Compound & Space group & System & Functional & Remark & DOS within ~0.4 eV of E$_{F}$ [states/eV per atom] \\
\hline
TaW$_{2}$N$_{3}$ & P$\bar{6}$m2, No. 187 & - & LDA & - & 0.454 \\
HfZrN2 & P4/nmm & neutral Zr vacancy, 32-atom cell & PBE & - & 0.257 \\
NbMoS2Se2 & P3m1 & Cl substituting for Se (next to 3 Mo), 1 in 8 & MS2 & doubtful: the average over energy may be far from the value at the Fermi level itself, and can even change the other way & 0.462 \\
NiSi & Pmmn, No. 59 & Ni-site Zn (Zn$_\text{Ni}$), on 1 of 16 sublattice sites & PBEsol & - & 0.329 \\
GaTa$_{4}$Se$_{8}$ & F$\bar{4}$3m, No. 216 & - & PBE & - & 0.403 \\
B20 RhGe & P2$_{1}$3, No. 198 & Ge-site As (As$_\text{Ge}$), on 1 of 16 sublattice sites & PBEsol & - & 0.339 \\
PbSiGeSn & Pmm2, No. 25 & - & revTPSS & - & 0.083 \\
Ga$_{3}$AsSb$_{2}$ & P3m1, No. 156 & - & LDA & doubtful & 0.045 \\